Within r2SCAN+rVV10, Pm-3m LaAlO3(110) on R-3m CsICl2(01-12) is found to have a work of separation of 0.517 J/m², a shortest distance across of 2.06 Å and an interface dipole of 0.254 eV.